At the HSE06 ΔSCF on r²SCAN+rVV10 geometries level, a surface Hf atom (bonded to 5 O, and to O of the adsorbate; 0.8 Å below the adsorbate-free surface's top heavy atom; one of 2 alike) beside intact adsorbed O3 on bare monoclinic HfO2(001) (coverage 0.95 per nm²) (remark: its lab check passed, but had no case like this; the surface is metastable, as it has a lower form; its calibration, in a metal, may not carry over; at best metastable, as a reacted form is lower; a bond of the surface opens; less sure for a transition metal in a compound) shows an EB(Hf 4f7/2) (adsorbate-free surface E_vac = 0, calibrated to one experimental line) of 22.13 eV.